Calculated properties

At the ωB97M-V/C-PCM//B3LYP-D4 level, the Si-N bond-breaking reaction in wet etching of silicon nitride (modeled as a SiF<sub>3</sub>-NHSiH<sub>3</sub> cluster) by aqueous OH⁻ with N(CH<sub>3</sub>)<sub>4</sub>⁺ (1 M pre-complexed etchant, +3 explicit H2O, associative route) (remark: this method missed its lab check; the change with temperature is unreliable; ωB97M-V's Si-N barriers are far below those from measured etch rates) shows a lg(k/s⁻¹) per bond from Eyring theory at 80 °C and c(preassociated etchant) = 1 mol/L of 3.0.